In0.5Ga0.5Sb/In0.375Al0.1875Ga0.4375Sb on InAs0.8125Sb0.1875(110); HSE06 + spin-orbit coupling; conduction-band offset (In0.375Al0.1875Ga0.4375Sb minus In0.5Ga0.5Sb): 0.171 eV; valence-band offset (In0.5Ga0.5Sb minus In0.375Al0.1875Ga0.4375Sb): 0.094 eV; theoretical band gap Eg of In0.5Ga0.5Sb: 0.359 eV; theoretical band gap Eg of In0.375Al0.1875Ga0.4375Sb: 0.624 eV
interface of Ca0.5Sr0.5HfO3 with KTaO3, (001) orientation, at the in-plane lattice constant of KTaO3; a dielectric-dependent hybrid + spin-orbit coupling (remark: this method failed a lab check: barrier for electrons); conduction-band offset (KTaO3 minus Ca0.5Sr0.5HfO3): -2.454 eV
Hg0.1875Mg0.8125Se/Hg0.25Zn0.125Mg0.625Se on Hg0.1875Mg0.8125Se(001); HSE06 + spin-orbit coupling; conduction-band offset (Hg0.25Zn0.125Mg0.625Se minus Hg0.1875Mg0.8125Se): -0.195 eV; valence-band offset (Hg0.1875Mg0.8125Se minus Hg0.25Zn0.125Mg0.625Se): -0.228 eV; theoretical band gap Eg of Hg0.1875Mg0.8125Se: 2.466 eV; theoretical band gap Eg of Hg0.25Zn0.125Mg0.625Se: 2.043 eV
interface of YInO3 with LaSc0.25Ga0.75O3, (001) orientation, at the in-plane lattice constant of YInO3; a dielectric-dependent hybrid + spin-orbit coupling (remark: this method failed a lab check: barrier for electrons); conduction-band offset (LaSc0.25Ga0.75O3 minus YInO3): 1.326 eV
interface of GaSb with Ga0.875Al0.125Sb, (001) orientation, at the in-plane lattice constant of InAs; HSE06 + spin-orbit coupling; conduction-band offset (Ga0.875Al0.125Sb minus GaSb): 0.067 eV; valence-band offset (GaSb minus Ga0.875Al0.125Sb): 0.056 eV; theoretical band gap Eg of GaSb: 0.610 eV; theoretical band gap Eg of Ga0.875Al0.125Sb: 0.733 eV
interface of KTaO3 with SrSnO3, (001) orientation, at the in-plane lattice constant of KTaO3; a dielectric-dependent hybrid + spin-orbit coupling (remark: this method failed a lab check: barrier for electrons); conduction-band offset (SrSnO3 minus KTaO3): 0.322 eV
interface of Mg0.5Hg0.5Te with Cd0.9375Hg0.0625Te, (001) orientation, at the in-plane lattice constant of CdTe; HSE06 + spin-orbit coupling; conduction-band offset (Cd0.9375Hg0.0625Te minus Mg0.5Hg0.5Te): 0.053 eV; valence-band offset (Mg0.5Hg0.5Te minus Cd0.9375Hg0.0625Te): -0.083 eV; theoretical band gap Eg of Mg0.5Hg0.5Te: 1.164 eV; theoretical band gap Eg of Cd0.9375Hg0.0625Te: 1.134 eV
interface of Ga0.5Al0.5As with AlAs, (001) orientation, at the in-plane lattice constant of AlAs; HSE06 + spin-orbit coupling; conduction-band offset (AlAs minus Ga0.5Al0.5As): -0.253 eV; valence-band offset (Ga0.5Al0.5As minus AlAs): 0.301 eV; theoretical band gap Eg of Ga0.5Al0.5As: 1.945 eV; theoretical band gap Eg of AlAs: 1.992 eV
interface of Ge with Al0.25Ga0.75As0.0625P0.625Sb0.3125, (110) orientation, at the in-plane lattice constant of GaAs; HSE06 + spin-orbit coupling (remark: this method failed a lab check: barrier for electrons); conduction-band offset (Al0.25Ga0.75As0.0625P0.625Sb0.3125 minus Ge): 0.206 eV
interface of KTaO3 with YScO3, (001) orientation, at the in-plane lattice constant of LaGaO3; a dielectric-dependent hybrid + spin-orbit coupling (remark: this method failed a lab check: barrier for electrons); conduction-band offset (YScO3 minus KTaO3): 3.124 eV
interface of GaP0.3125As0.6875 with GaAs, (110) orientation, at the in-plane lattice constant of GaAs; HSE06 + spin-orbit coupling; conduction-band offset (GaAs minus GaP0.3125As0.6875): -0.101 eV; valence-band offset (GaP0.3125As0.6875 minus GaAs): -0.099 eV; theoretical band gap Eg of GaP0.3125As0.6875: 1.505 eV; theoretical band gap Eg of GaAs: 1.304 eV
interface of PbZrO3 with Ba0.5Pb0.5Zr0.5Hf0.5O3, (001) orientation, at the in-plane lattice constant of PbZrO3; a dielectric-dependent hybrid + spin-orbit coupling (remark: this method failed a lab check: barrier for electrons); conduction-band offset (Ba0.5Pb0.5Zr0.5Hf0.5O3 minus PbZrO3): 0.548 eV